DFT (PBEsol) run on ZrTa4C5 (R-3m), neutral Zr-on-Ta antisite (site 2 of 2), 40-atom cell, from the pure elements finished: ΔEf = -0.46 eV
DFT (PBEsol) run on MgSiO3 (100) (C2/m), t_film = 20.7 Å finished: electron affinity = 3.24 eV
SevenNet-l3i5 (machine-learned potential) run on w-InN, carbon substituting for nitrogen, 1-in-18 doping, with -1.5% equibiaxial strain parallel to (0001) finished: substitution energy = 2.29 eV
rev-vdW-DF2 run on ordered ZnTe0.25Se0.75 (P-43m) finished: hole eff. mass (directional harmonic avg.) = 0.173 m_e
DFT (PBE) run on SrMg2 Laves phase (10-10), t_film = 16.7 Å finished: DOS within ~0.2 eV of EF = 0.833 states/eV per atom
DFT (LDA) run on Si3CGe2 (100) (Imm2), t_film = 3.6 Å finished: calculated VBM–CBM gap = 0.82 eV
DFT (r2SCAN) run on RuNi (R-3m), (11-20) surface, 6.5 Å film finished: γ_surf = 2.72 J m⁻²
r2SCAN+SOC run on Th3Si2 (P4/mbm), (101) surface, 5.4 Å film finished: DOS within ~0.2 eV of EF = 1.086 states/eV per atom
DFT (PBE) run on ordered In0.25Ga0.5Al0.25P (Cm) finished: min. internuclear distance = 2.360 Å
DFT (PBE) run on InAl2Sb3 (P3m1), (11-20) surface, 4.5 Å film finished: ionization potential = 5.03 eV
DFT (PBEsol) run on Hf4Zr2CN5 (Cm) finished: formation energy from the elements = -1.84 eV/atom
DFT (PBEsol) run on C15 MgZn2 finished: DOS within ~0.4 eV of EF = 0.270 states/eV per atom
DFT (PBE) run on Ga5N2PSbAs (Cm) finished: calculated density = 5.397 g/cm^3, mean nearest-neighbour distance = 2.159 Å, cell parameter a = 19.49 Å, unit cell dimension b = 3.704 Å, unit-cell edge length c = 5.352 Å, ∠(a, c) of the conventional cell = 105.7 deg
DFT (PBE) run on Ta3MoCo2 (110) (Fmm2), t_film = 8.6 Å finished: γ_surf = 2.79 J m⁻²
DFT (PBE) run on delta-HfN (001), t_film = 4.5 Å finished: γ_surf = 1.51 J m⁻²
SevenNet-0 (machine-learned potential) run on ordered FeSe0.5S0.5, two-dimensional structure (remark: doubtful: the cell and its end members may not have kept one structure) finished: E_mix (reference: FeS and FeSe sheets of the same type) = -26.60 meV atom⁻¹